Calculated properties

Task: estimate the r2SCAN+rVV10 result for the Mn-Ni compound Mn₃Ni [Pm3̄m] (remark: doubtful).
Answer: DOS within ~0.2 eV of E_F 1.224 states/eV per atom and mean Fermi velocity ⟨v_F⟩ 2.929 10⁵ m/s

Q: What does DFT-HSE06 give for the zirconium indium gallium nitride Zr₆InGa₂N₃ [C2/m]?
A: The DOS within ~0.4 eV of E_F is 0.324 states/eV per atom.